Relaxed structures from a DFT study of Zn on Al's site in GaAl7N8 (Cm)

They can include metastable forms and reference structures, such as a clean host or a free molecule. Learned potentials proposed many of the starting structures, and made any amorphous part.

A periodic cell (Al27Ga4N32Zn, charge +1, net moment 2 μB), relaxed in HSE06 with forces of up to 0.11 eV/Å left:
64
Lattice="-5.0094 -6.2314 -5.3961 5.0094 -6.2314 5.3961 -5.0098 -6.2314 5.3975" pbc="T T T"
Al -5.017 -7.832 -2.719
Al -2.514 -9.385 -1.755
N -4.39 -9.349 -1.831
N -4.554 -6.233 -1.788
Zn -2.465 -6.112 -1.741
N -6.914 -12.456 -0.004
Al -5.005 -12.458 0
N -6.966 -9.335 -0.011
Ga -5.022 -9.346 0.005
N -1.902 -9.347 0.016
N -1.908 -3.119 0.002
N -1.949 -6.252 0.104
Al -7.519 -10.896 0.871
N -4.388 -10.933 0.913
Al -2.497 -10.907 0.904
N 0.609 -10.871 0.908
N -4.401 -7.769 0.934
Al -2.51 -7.818 0.945
N 0.613 -7.818 0.923
Al -2.513 -4.655 0.93
N 0.605 -4.646 0.919
N 0.606 -1.587 0.913
N -6.859 -14.138 2.627
N -6.886 -10.827 2.627
Al -4.936 -14.017 2.695
N -1.903 -14.019 2.694
Al -4.988 -10.899 2.685
N -1.898 -10.905 2.706
Al 0.001 -10.858 2.673
Al -5.005 -7.789 2.714
N -1.895 -7.803 2.724
Al 0.003 -7.781 2.705
N -1.898 -4.659 2.712
Al -0.001 -4.677 2.702
N -4.412 -15.575 3.598
Al -2.508 -15.572 3.596
N -4.392 -12.454 3.564
Al -2.484 -12.464 3.602
N -4.415 -9.353 3.599
Al -2.511 -9.348 3.598
N 0.624 -9.34 3.562
Al 2.516 -9.323 3.597
N -4.384 -6.23 3.562
Al -2.487 -6.229 3.59
N 0.591 -6.226 3.598
Al 2.49 -6.231 3.596
Al -5.004 -15.57 5.396
Ga -5 -12.47 5.401
N -1.91 -12.457 5.407
Al -5.012 -9.354 5.393
N -1.956 -9.354 5.398
Ga -0.006 -9.346 5.394
N 3.054 -6.227 5.391
Ga 5 -6.227 5.388
Al -0.009 -12.467 5.461
Al -2.525 -7.776 6.241
Al -2.501 -14.019 6.306
Al -2.506 -10.902 6.312
N 0.606 -10.925 6.325
N 0.618 -7.759 6.305
Al 2.513 -7.786 6.287
N -1.897 -14.002 8.098
N -1.895 -10.902 8.102
Al 0.008 -10.903 8.108
